First-principles data

Compound; Space group; System; Method; Formation enthalpy [eV]
Li2FeAlO4; Pmn2_1; neutral V_Li defect, 32-atom cell, from the pure elements; PBEsol; 4.29